| crystal | symmetry | system | method | remark | result |
|---|---|---|---|---|---|
| ScAlO3 | Cm | -2.4% uniaxial strain along [001] | PBE | - | hole eff. mass (directional harmonic avg.) 2.808 mₑ |
| ZrCl4 | P2/c | - | r2SCAN+rVV10 | doubtful | hole eff. mass (directional harmonic avg.) 1.846 mₑ |
| AlGaAsP | Pmm2 | ε_biax = -1.2% in the (010) plane | r2SCAN | - | hole eff. mass (directional harmonic avg.) 0.250 mₑ; E_strained − E_unstrained 3.458 meV/atom; avg. in-plane stress (+ = tension) -2.175 GPa |
| α-silicon nitride | P31c | ε_biax = +1% in the (0001) plane | PBEsol | doubtful | hole eff. mass (directional harmonic avg.) 1.317 mₑ |
| BiSi2NbO8 | I-4m2 | +2.25% strain along the [001] axis, no transverse cell relaxation | PBE | - | hole eff. mass (directional harmonic avg.) 0.575 mₑ; E_strained − E_unstrained 7.270 meV/atom; uniaxial stress σ (positive in tension) 8.826 GPa |
| ZrSiC2 | P3m1 | - | PBE | doubtful | hole eff. mass (directional harmonic avg.) 1.187 mₑ |
| GaS | R3m | +2.4% uniaxial strain along [0001] | PBE | - | hole eff. mass (directional harmonic avg.) 0.459 mₑ |
| In4Ga4SSe7 | P3m1 | at 4 gigapascals | PBE+D3(BJ) | - | hole eff. mass (directional harmonic avg.) 0.184 mₑ |
| AuSbSSe | R3m | at 3 GPa | PBEsol | doubtful | hole eff. mass (directional harmonic avg.) 0.543 mₑ |
| Cu3In2AlO6 | C2/m | ε_biax = +1% in the (001) plane | PBEsol | doubtful | hole eff. mass (directional harmonic avg.) 3.341 mₑ |
| MgZnSSe | P3m1 | - | PBEsol | - | hole eff. mass (directional harmonic avg.) 0.395 mₑ |
| 3C-germanium carbide | - | ε_biax = +2% in the (001) plane | GLLB-SC | - | hole eff. mass (directional harmonic avg.) 0.347 mₑ |